First-principles data

formula & symmetry & system & method & work function [eV] \\
\hline
(001)-oriented HfPd8Al2 surface & Immm & 18.2-Å-thick slab & r2SCAN meta-GGA & 4.71 \\
Pt2Te & P63/mmc & (0001) surface, 13.0 Å film & HISS & 5.05 \\
Hf6C5O & C2/m & (010) surface, 14.6 Å film & r2SCAN+D3(BJ)-ATM & 3.66 \\
(111)-oriented Co3Ni surface & Pm-3m & 8.0-Å-thick slab & rev-vdW-DF2 & 5.35 \\